DFT results

formula & symmetry & method & volume [Å³/atom] \\
\hline
TiNb$_4$N$_5$ & Immm & PBEsol & 10.3 \\